Task: estimate the ωB97M-V/C-PCM//B3LYP-D4 result for H₃PO₄ attack on the phosphosilicate glass (PSG) model cluster Si(OH)₃-OPO(OH)₂ in water with rupture of the Si–O bond (3 extra explicit H2O, [etchant] = 1 M, associative pathway) (remark: this method missed its lab check).
Answer: ΔG of the product complex vs. separated reactants (25 °C) -17.8 kJ/mol